{"formula": "rutile germania", "sg": "P42/mnm", "case": "pair made of a silicon-for-germanium substitution and a vacant oxygen site (Si_Ge–Va_O), charge +1, spin 1/2, about C2v symmetry, nucleus: Ge with 5 O at 1.83 to 1.90 Å, with the most spin, mean of 2 alike", "xc": "r²SCAN on HSE06 geometries", "remark": "this charge is never the stable one", "quadrupole coupling eQVzz/h of ⁷³Ge [MHz]": 16.3, "net spin on the atom (in its Voronoi cell) [electrons]": 0.227}